DFT results

crystal; symmetry; theory; ΔHf [eV atom⁻¹]
Ca3S2BrCl; Cm; PBEsol; -2.22